First-principles data

trigonal Ni<sub>2</sub>Al<sub>3</sub> (space group #164), niobium substituting for aluminum (Nb<sub>Al</sub>), the lowest of the inequivalent sites, rich limits set by the pure elements or spontaneous vacancies, ignoring other compounds; r2SCAN meta-GGA (remark: not checked against measurements); solution energy (Ni-rich, Nb from bulk Nb) 0.63 eV; solution energy (Al-rich, Nb from bulk Nb) 1.69 eV